Crystal, System, Functional, Remark, Result
"InGaZnO4 (amorphous, quench rate = 3 K/ps)", "Zn atom (bonded to 4 O; 3.59 Å from the defect) at an O vacancy holding two H (charge +2; as one H on metal and a hydroxyl; the missing O was bonded to 3 Ga; nearest metals Ga at 1.6 Å, Ga at 2.1 Å, Ga at 2.7 Å, Ga at 2.9 Å and In at 3.4 Å)", r²SCAN, "not checked against measurements; a learned potential made the glass; includes a lasting rearrangement of the glass; without the cell's charged background, about 0.2 eV higher per unit of positive charge; with the core hole its sign may differ", initial-state Zn 1s binding energy relative to the average for zinc in the defect-free film -0.16 eV; defect-induced initial-state shift in the Zn 1s binding energy of the same atom 0.02 eV
gaseous SiF3(NH3), name: amminetrifluorosilicon, binary-encounter-Bethe (BEB) theory on Hartree-Fock orbitals with an ωB97M-V threshold, not checked against measurements, Maxwellian-averaged ionization rate coefficient at an electron temperature of 2 eV 2.1e-16 m³/s; Maxwellian-averaged ionization rate coefficient at an electron temperature of 3 eV 1.2e-15 m³/s; Maxwellian-averaged ionization rate coefficient at an electron temperature of 5 eV 7.1e-15 m³/s; Maxwellian-averaged ionization rate coefficient at an electron temperature of 10 eV 4.1e-14 m³/s